Computed values

We ran PBEsol on a neutral Si-on-Ni antisite in orthorhombic TiNiSi (space group Pnma) (24-atom cell, from the pure elements) and found that its defect formation enthalpy ΔHf is 1.1 eV.

We ran r2SCAN on Y4Lu4C3N (space group C2/m) and found that its theoretical bandgap energy is 0.0 eV.

When a neutral missing I atom (v_I) in Rb2ThCl2I4 (space group C2/m) (36 atoms per supercell) is calculated with r2SCAN, the net spin magnetic moment per cell is 1 μB and the maximum spin magnetic moment on a single atom is 0.356 μB.

We ran optB88-vdW on a (100)-oriented surface of CaIrCoSi2 (space group I-4m2) (thickness t = 7.9 Å) and found that its work function φ is 4.0 eV.

We ran PBEsol on a (10-10)-oriented surface of Zr2N (space group P-3m1) (thickness t = 14.1 Å) and found that its work function φ is 3.1 eV.

We ran r2SCAN on a neutral missing Ge atom (v_Ge) (site 4 of 8) in SnGe2 (space group Pmm2) (24 atoms per supercell) and found that its DOS near EF (about ±0.4 eV) is 0.233 states/eV per atom.

When W substituting for Ti (W_Ti) (14-fold site) in ordered TiNiCuIn0.5Al0.5 (space group P-4m2) (site fraction 1/8) is calculated with r2SCAN, the energy of substitution is 2.0 eV.

When a neutral missing Hf atom (v_Hf) (6-fold site) in Hf5IrGa2 (space group Fmmm) (32 atoms per supercell) is calculated with HISS, the DOS near EF (about ±0.4 eV) is 0.634 states/eV per atom.

We ran LDA on FeRhCoGa (space group F-43m) and found that its magnetization M is 1.1 Bohr magnetons per atom.

We ran r2SCAN on a neutral missing Ta atom (v_Ta) in K3Ta2NbO9 (space group Cmmm) (30 atoms per supercell) and found that its net spin magnetic moment per cell is 5 μB and its maximum spin magnetic moment on a single atom is 1.011 μB.

When Hf substituting for Ti (Hf_Ti) in Ti2WRu6Al3 (space group P-3m1) (site fraction 1/6) is calculated with SCAN+rVV10 (remark: doubtful: it includes the strain energy of another functional's geometry), the energy of substitution is 0.2 eV.

We ran HSE06 on CuAlSeTe (space group Cc) and found that its theoretical Eg (direct) is 2.181 eV and its harmonic average of the effective mass of holes over crystal directions is 0.358 m0.

When a neutral Pt vacancy in MgPt4PdSb (space group P4/mmm) (28-atom cell, from the pure elements) is calculated with HSE06 (remark: doubtful: it includes the strain energy of another functional's geometry), the defect formation enthalpy ΔHf is 1.6 eV.

We ran PBEsol on Cd substituting for Co (Cd_Co) in C15 TiCo2 (site fraction 1/16) and found that its DOS near EF (about ±0.4 eV) is 1.410 states/eV per atom and its spin polarization near the Fermi level is -1.19 %.

When a (100)-oriented surface of YPtAg2 (space group I4/mmm) (thickness t = 4.0 Å) is calculated with WC, the DOS near EF (about ±0.2 eV) is 0.677 states/eV per atom.

We ran HISS on Cl substituting for O (site 2 of 3) in La2WO6 (space group P21/c) (4.17% Cl) (remark: doubtful: differences from other cells or methods may come from unequal k-meshes, smearings or other settings) and found that its maximum spin magnetic moment on a single atom is 0.478 μB.